First-principles data

A Zn atom (bonded to 3 O; to 4 O without the defect; 2.38 Å from the defect) at interstitial H (charge -1; as a hydroxyl; nearest metals Zn at 2.4 Å, Ga at 2.4 Å, Zn at 2.5 Å, In at 2.7 Å and In at 2.8 Å) in amorphous InGaZnO4 (a-InGaZnO4) was studied in r2SCAN meta-GGA (remark: such values missed their lab check; a learned potential made the glass; metals trap two of the electrons, and in HSE06 such forms are almost never as stable as charge +1), where its ⁶⁷Zn C_Q equals 48.2 MHz and its EFG tensor asymmetry equals 0.65.